FeCoPd$_{4}$Cu$_{10}$ (C2/m) by PET-OMat-S (machine-learned potential) → softest optical mode frequency at q = 0 (negative if unstable) 75.86 cm^-1
Fe$_{6}$Al$_{2}$O (Fm$\bar{3}$m), 120° magnetic order by LDA → N(E) within ~0.2 eV of E$_{F}$ 1.507 states/eV per atom, largest local spin magnetic moment μ$_{spin}$ 0.764 μB
Pt3AlNi4 (Pmm2) by PBEsol → softest optical mode frequency at q = 0 (negative if unstable) 52.13 cm^-1
Cd4Sn4Se7Te (Pmm2), on the lattice of Cd4Zn4Se7Te by LDA → N(E) within ~0.4 eV of E$_{F}$ 0.298 states/eV per atom
Ba$_{2}$ZnAsSb (Cmc2$_{1}$) by r2SCAN → ΔE$_{f}$ -1.1 eV/atom
Ag2TeBr6 (R-3), R3 order with 33% unlike pairs by LDA (remark: doubtful: it includes the strain energy of another functional's geometry) → energy measured from that of the R$\bar{3}$ ordering with an unlike-pair fraction of 67% 108.6 meV per atom
FeCuSi (P63/mmc) by PET-OMat-S (machine-learned potential) (remark: not the ground state; without LO-TO splitting) → highest-frequency Γ mode without LO–TO splitting 362 cm^-1
RbI (R3m) by r2SCAN+D3(BJ)-ATM → hole eff. mass (directional harmonic avg.) 1.376 mₑ
Mn$_{2}$NiAl$_{3}$ (P4/mmm) by LDA → magnetic moment per atom 0.6 μB per atom
Pd$_{5}$GeP (P4/mmm) by PBEsol+DMFT → max. long-lived d moment (PM state) 0.022 μB, largest instantaneous d-shell moment m$_{inst}$ 0.755 μB, quasiparticle mass enhancement 1.033
Fr3CuAg2Bi2 (C2/m), C2/m order with 33% unlike pairs by PBEsol → V/N 37 Å^3/atom
MgHf$_{4}$N$_{5}$ (Immm), with the lattice vectors of MgTi$_{4}$N$_{5}$ by HSE06 → calculated band gap 0.0 eV